First-principles data

harmonic transition-state theory on RPBE//rev-vdW-DF2 run on step from cyclo[C(C(C)(CH2))CCHC(CH2)CHCH]* and O* (initial state) to cyclo[C(C(C)(CH2))CCC(CH2)CHCH]* and OH* (final state) on the Ru(10-15) facet (remark: a lower minimum lies just before the saddle) finished: log10 of the forward rate constant in s⁻¹ (200 °C, per site at unit coverages) = -2.6, log10 of the forward rate constant in s⁻¹ (300 °C, per site at unit coverages) = 0.2, log10 of the forward rate constant in s⁻¹ (400 °C, per site at unit coverages) = 2.2